{"compound": "GaInO3", "space_group": "R-3", "method": "GGA-PBE", "calculated band-gap energy [eV]": 1.7, "lab value": "GaInO3 (β-Ga2O3 type, C2/m): band gap = 3.3 eV (approximate)"}
{"compound": "O3ScY", "space_group": "R3c", "method": "LDA", "calculated band-gap energy [eV]": 4.5, "lab value": "O3ScY (phase not stated): band gap = 5.8 eV (film, co-sputtered on Ge)"}
{"compound": "Au3Ag", "space_group": "C2/m", "system": "neutral Ag vacancy, 36-atom cell, Au-rich", "method": "GGA-PBEsol", "formation energy [eV]": 0.7}
{"compound": "AlAs2Ga2P", "space_group": "Imm2", "system": "neutral phosphorus on the gallium site (P_{Ga}), 30-atom simulation cell, with respect to the elemental phases", "method": "GGA-PBE", "formation energy [eV]": 2.4}